DFT results

## unfunctionalized NiAl(110), ordered monolayer of the thiol C10H5F17S (R-SH → RS* + ½ H2, R = 1H,1H,2H,2H-perfluorodecyl), areal density 3.46 nm⁻², 2-molecule supercell
rev-vdW-DF2 results
remark: this kind of calculation missed its lab check
monolayer thickness (top atom of the uncoated surface to top atom of the molecules, excluding H): 13.5 angstrom

## clean Au(111) single-crystal surface, ordered monolayer of the amine C8H19N (R-NH2 → RNH2*, R = octyl), areal density 3.92 nm⁻², 2-molecule supercell
rev-vdW-DF2 results
remark: this kind of calculation missed its lab check; without the herringbone reconstruction; not every molecule is bonded to the surface
monolayer thickness (top atom of the uncoated surface to top atom of the molecules, excluding H): 9.0 angstrom

## bare tetragonal SrTiO3(001), SrO-ended, ordered monolayer of the sulfonic acid C12H26O3S (R-SO3H → RSO3* + H*, R = dodecyl, H* on a surface anion), areal density 4.95 nm⁻², 3-molecule supercell
rev-vdW-DF2 results
remark: this kind of calculation missed its lab check
monolayer thickness (top atom of the uncoated surface to top atom of the molecules, excluding H): 16.4 angstrom

## Si(111) with a full monolayer of atomic H in atop positions, ordered monolayer of the alkene C13H27N (Si-H* + R-CH=CH2 → Si-CH2CH2R*, R = 11-aminoundecyl), areal density 5.21 nm⁻², 2-molecule supercell
rev-vdW-DF2 results
remark: this kind of calculation missed its lab check
monolayer thickness (top atom of the uncoated surface to top atom of the molecules, excluding H): 14.6 angstrom

## pristine α-Al₂O₃(11̄02), ordered monolayer of the alcohol C12H26O (R-OH → RO* + H*, R = dodecyl, H* on a surface anion), areal density 4.11 nm⁻², 1-molecule supercell
rev-vdW-DF2 results
remark: this kind of calculation missed its lab check
monolayer thickness (top atom of the uncoated surface to top atom of the molecules, excluding H): 12.2 angstrom

## clean Ru(0001) single-crystal surface, ordered monolayer of the phosphonic acid C6H2F5O3P (R-PO(OH)2 → RPO3H* + ½ H2, R = pentafluorophenyl), areal density 3.97 nm⁻², 2-molecule supercell
rev-vdW-DF2 results
remark: this kind of calculation missed its lab check
monolayer thickness (top atom of the uncoated surface to top atom of the molecules, excluding H): 8.6 angstrom

## clean Ag(111) single-crystal surface, ordered monolayer of the amine C10H6F17N (R-NH2 → RNH2*, R = 1H,1H,2H,2H-perfluorodecyl), areal density 3.47 nm⁻², 1-molecule supercell
rev-vdW-DF2 results
remark: this kind of calculation missed its lab check
monolayer thickness (top atom of the uncoated surface to top atom of the molecules, excluding H): 14.1 angstrom

## hydroxylated monoclinic ZrO₂(1̄11) with 4.5 bridging OH per nm², ordered monolayer of the silanetriol C18H40O3Si (O-H* + R-Si(OH)3 → O-Si(OH)2R* + H2O, R = octadecyl), areal density 4.51 nm⁻², 2-molecule supercell
rev-vdW-DF2 results
remark: this kind of calculation missed its lab check; the silanes aren't cross-linked; includes a rearrangement of the surface
monolayer thickness (top atom of the uncoated surface to top atom of the molecules, excluding H): 19.4 angstrom

## clean rutile TiO₂(110), ordered monolayer of the phosphonic acid C2H7O3P (R-PO(OH)2 → RPO3H* + H*, R = ethyl, H* on a surface anion), areal density 5.23 nm⁻², 2-molecule supercell
rev-vdW-DF2 results
remark: this kind of calculation missed its lab check; sensitive to the slab's thickness; not every molecule is bonded to the surface; a proton has passed between the heads, so the equation gives their average form
monolayer thickness (top atom of the uncoated surface to top atom of the molecules, excluding H): 4.8 angstrom

## bare θ-TaN(0001), ending in Ta, ordered monolayer of the carboxylic acid C5H10O2 (R-COOH → RCOO* + ½ H2, R = butyl), 4.48 molecules per nm², 1 per cell
rev-vdW-DF2 results
remark: this kind of calculation missed its lab check; a carboxylate has bent over, and binds through its carbon too
monolayer thickness (top atom of the uncoated surface to top atom of the molecules, excluding H): 5.9 angstrom

## bare Ir(111), ordered monolayer of the phosphonic acid C12H11O3P (R-PO(OH)2 → RPO3H* + ½ H2, R = biphenyl-4-yl), 5.24 molecules per nm², 2 per cell
rev-vdW-DF2 results
remark: this kind of calculation missed its lab check
monolayer thickness (top atom of the uncoated surface to top atom of the molecules, excluding H): 11.6 angstrom

## bare GaN(10-10), ordered monolayer of the alcohol C8H18O (R-OH → RO* + H*, R = octyl, H* on a surface anion), 4.06 molecules per nm², 2 per cell
rev-vdW-DF2 results
remark: this kind of calculation missed its lab check
monolayer thickness (top atom of the uncoated surface to top atom of the molecules, excluding H): 8.7 angstrom